Computed values

crystal & space group & method & result \\
\hline
BaLa2O4 & Pnma & DFT (r2SCAN) & stiffness coefficient c44 46.2 GPa; stiffness coefficient c55 39.5 GPa; stiffness coefficient c66 38.5 GPa \\
rhombohedral Ga₁₂Zn₆Pt & R-3 & DFT (r2SCAN) & minimum Pt–Ga interatomic distance 2.54 Å; minimum Zn–Ga interatomic distance 2.56 Å \\
Ti4V2Mo & R-3m & DFT (r2SCAN) & relative change in magnetic moment per unit volumetric strain, (dM/M)/(dV/V) 1.93; bulk modulus 128 GPa \\
C5H10Cl3MoO2 & P-1 & r2SCAN+rVV10 & hydrostatic pressure coefficient of the energy gap -15.4 meV/GPa; calculated volume deformation potential of the band gap aV 0.18 eV; calculated V(∂Eg^dir/∂V) 0.58 eV; relative change in magnetic moment per unit volumetric strain, (dM/M)/(dV/V) 0.03; bulk modulus 11.4 GPa \\
monoclinic Zr₄ScN & C2/c & DFT (r2SCAN) & intensity reflection coefficient at 450 nm 51 %; intensity reflection coefficient at 550 nm 54 %; intensity reflection coefficient at 633 nm 55 %; intensity reflection coefficient at 650 nm 55 % \\
Ta2NiSi2 & C2/m & DFT (r2SCAN) & bulk modulus K 231 GPa \\
tetragonal In₂MnCuSe₄ & I-42m & r2SCAN+rVV10 & mean atoms-in-molecules (AIM) basin volume for Cu 15.9 Å³; mean atoms-in-molecules (AIM) basin volume for Mn 15.8 Å³; mean atoms-in-molecules (AIM) basin volume for In 23.3 Å³; mean atoms-in-molecules (AIM) basin volume for Se 32.7 Å³ \\
hexagonal ordered In₀.₂₅Ga₀.₇₅Te & P6₃mc & r2SCAN+rVV10 shifted to the HSE06 gap & calculated onset energy in excess of the band gap Eg 0.73 eV; optical absorption edge at 10 μm⁻¹ (direct transitions only) 2.82 eV; α at 589 nm (direct transitions only) 1.9 per μm; ideal solar cell efficiency η (thickness L = 0.5 μm, direct absorption) 15.8 % \\
Sc3Rh2Al & P4/mmm & DFT (r2SCAN) & bare plasma frequency ωpl 4.25 eV; RMS Fermi velocity 5.26 ×10⁵ m/s; figure of merit ρ0λ 15.3 ×10⁻¹⁶ Ω m²; lowest Drude plasma frequency 3.49 eV; maximum plasma energy ħω_p 4.59 eV; resistivity–mean free path product along the best axis 12.9 ×10⁻¹⁶ Ω m² \\
cubic PbSrCs₂F₆ & Fm-3m & DFT (r2SCAN) & electron effective mass 1.00 m_e \\
ZnIn2VO6 & P1 & r2SCAN+U & electron effective mass 2.90 m_e \\
rhombohedral TlLi₂NaBr₆ & R3 & r2SCAN+rVV10 & E(VB) − E(VB−1) 0.00 eV \\
CaLa2Cu2 & P4/mbm & DFT (r2SCAN) & average volume per atom 27.2 Å3/atom \\
Y2Ru2In & Immm & DFT (r2SCAN) & stiffness coefficient c44 26.2 GPa; stiffness coefficient c55 51.5 GPa; stiffness coefficient c66 35.3 GPa \\
hexagonal Cs₃Sb₂I₉ (caesium antimony iodide) & P6₃/mmc & r2SCAN+rVV10 & me* (DOS) 0.42 m_e; effective density of states for electrons at T = 300 K 6.9e+18 cm^-3; E_CB2 − E_CB1 0.00 eV; hole mass 1.4 m_e; hole DOS mass mdh 3.9 m_e; hole effective density of states (Nv) at 300 K 1.9e+20 cm^-3 \\
trigonal Nb₃SeI₃Cl₄ & P3m1 & r2SCAN+rVV10 shifted to the HSE06 gap & ordinary index no at 589 nm (E ⊥ c) 3.01; nc(589 nm) 2.73 \\